Calculations on the bimolecular gas-phase exchange InH(CH3)2 + BH3 → InH2(CH3) + BH2CH3 with ωB97X-D3(BJ) yield a d(In–H) of the new bond in the first product of 1.73 Å, an In–H Mayer bond order in the first product (new bond) of 0.94, a Hirshfeld charge of In in the first product of 0.50 e, a B–C internuclear separation for the new bond in the second-listed product of 1.56 Å, a B–C Mayer bond order in the second product (new bond) of 1.16 and a Hirshfeld partial charge q(B) in the second product of 0.18 e.